First-principles data

* film of KMgF3(100) (Pm-3m) on ZnS(100) (F-43m), coincidence cell 2: r2SCAN+rVV10 work of separation 0.665 J/m², shortest distance across 2.07 Å, interface dipole -0.230 eV
* F-43m CdTe(100) on Fm-3m CaO(100): r2SCAN+rVV10 work of separation 0.578 J/m², shortest distance across 2.26 Å, interface dipole 1.68 eV
* Ir(001) on YF3(010) (β-YF3 structure): r2SCAN+rVV10 (remark: this method failed a lab check: a work of adhesion's change between two substrates) work of separation 0.490 J/m², work of adhesion (at most twice the metal's surface energy) 0.495 J/m², contact angle 149 degrees
* film of RbYS2(11-20) (R-3m) on Bi2O2Se(101) (I4/mmm): r2SCAN+rVV10 work of separation 0.723 J/m², shortest distance across 2.23 Å, interface dipole 0.444 eV
* film of Na2O(111) (Fm-3m) on Ba2NF(0001) (R-3m): r2SCAN+rVV10 work of separation 0.517 J/m², shortest distance across 2.44 Å, interface dipole -0.842 eV
* film of ZnTe(110) (F-43m) on ZnSnAs2(110) (I-42d): r2SCAN+rVV10 work of separation 1.18 J/m², shortest distance across 2.39 Å, interface dipole -0.0592 eV
* P-3m1 Ti2O(01-11) on P63mc GaN(10-10): r2SCAN+rVV10 (remark: this method failed a lab check: work of separation) work of separation 2.56 J/m²
* film of CoGa(110) (Pm-3m) on CdSe(11-20) (P63mc): r2SCAN+rVV10 (remark: this method failed a lab check: work of separation) work of separation 1.09 J/m²